Crystal	Symmetry	Case	experiment	Functional	Remark	Result
Mg₂SeTe	No. 123	superlattice with 3/3 periodicity	-	r2SCAN	-	density 4.513 g/cm³; mean distance to the nearest neighbour 2.741 Å; lattice constant a 4.060 Å; lattice constant c 17.09 Å; mean distance from Se to its 6 nearest neighbours 2.808 Å; mean distance from Te to its 6 nearest neighbours 2.919 Å
AsCa₂NSr	No. 123	-	-	r2SCAN	-	mean electron mass 0.21 electron masses
Al₂Pd₃Zn	No. 123	in the Mg₂Pd₃Zn lattice	-	MACE-MPA-0 (machine-learned potential)	doubtful: it relaxed to a cell whose proportions differ from the given one's by over 8%; without LO-TO splitting	top optical phonon 243 cm⁻¹
Ca2LaTaO6	R-3	at 10 GPa	-	HSE06	-	volume 13.5 Å³ per atom
Ti3AlN2	P63/mmc	on the lattice of Ti3GaN2	-	AM05	-	density of states within about 0.4 eV of the Fermi level 0.448 states/eV per atom
B₂CoNi	No. 38	-	-	optB88-vdW	-	volume 8.0 Å³ per atom
HfS₆Ti₂	No. 162	-	-	LDA	-	lowest optical phonon at the zone centre (negative if imaginary) 85.91 cm⁻¹
Cd2I3Cl3	C2	+2% biaxial strain in the (001) plane	-	PBEsol	without LO-TO splitting	top optical phonon 260 cm⁻¹
Al₂Cu₂S₃Se	No. 5	-	-	LDA	-	volume 18.4 Å³ per atom
Al₂InP₃	No. 182	ε_biax = -3.6% in the (101̄0) plane, all other strains zero	-	PET-OMAD-S (machine-learned potential)	-	energy relative to the unstrained cell 34.29 meV/atom; mean in-plane stress, positive in tension -9.463 GPa
Bi₂Ca₂O₂Pb₃	No. 115	-	-	r2SCAN	without LO-TO splitting	top optical phonon 318 cm⁻¹
H₅KRb₄	No. 166	-	-	r2SCAN+SOC	-	energy of formation -0.26 eV per atom
MgPt₂Ta	No. 123	-	-	PET-OMat-S (machine-learned potential)	-	energy of formation -0.74 eV per atom
Ga2O3	Pbcn	+2% uniaxial strain along [001]	unstrained Ga2O3 (C2/m): band gap = 4.8 eV	PBEsol	-	computed band gap 2.33 eV
AsMgPd₂	No. 225	-	-	r2SCAN	-	density 8.296 g/cm³; mean distance to the nearest neighbour 2.727 Å; lattice constant a 6.298 Å; mean distance from the As site to its 8 nearest neighbours 2.727 Å
PtPbSe	Pca21	on the lattice of PtSnSe	-	r2SCAN	-	mean distance to the nearest neighbour 2.584 Å; mean distance from the Pb site to its 4 nearest neighbours 2.716 Å
Al₃As₅B₂	No. 44	-	-	r2SCAN	-	computed band gap 1.02 eV
O₂SSc₂	No. 164	-	O2SSc2 (hexagonal, P63/mmc): formation enthalpy = -1828 kJ/mol (298 K)	RPA@r2SCAN	-	energy of formation -3.36 eV per atom
CoIr₅	No. 123	-	-	r2SCAN	-	net moment 0.34 μB per atom
TiSTe	P-6m2	-	-	PBEsol	doubtful: it includes the strain energy of another functional's geometry	energy of formation -0.86 eV per atom
LaAlSe2	P21/m	-	-	r2SCAN	-	lattice constant a 6.022 Å; lattice constant b 4.164 Å; lattice constant c 8.342 Å; density 5.478 g/cm³; mean distance to the nearest neighbour 2.679 Å; β of the conventional cell 110.2 °
Pd₃Sr₂	No. 71	-	-	WC	-	computed band gap 0.00 eV
La3SnO	Pm-3m	-	-	SevenNet-l3i5 (machine-learned potential)	-	volume 26.1 Å³ per atom
Al₅As₄P	No. 44	-	-	PET-MAD-S 1.6 (machine-learned potential)	-	bulk modulus 70 GPa